[PBEsol ΔSCF on r²SCAN+rVV10 geometries] O-covered Ir(111) (0.25 ML, fcc sites, 2×2), surface Ir atom (bonded to 9 Ir, and to Cl of the adsorbate; 1.2 Å below the adsorbate-free surface's top heavy atom) beside intact adsorbed AlMeCl2, θ = 0.98 nm⁻² (remark: its lab check passed, but had no case like this; at best metastable, as a reacted form is lower): Ir 4f7/2 binding energy (referenced to the Fermi level, calibrated to one measured line) = 60.47 eV, binding energy offset of the iridium 4f7/2 photoemission peak from the substrate's own peak = -0.34 eV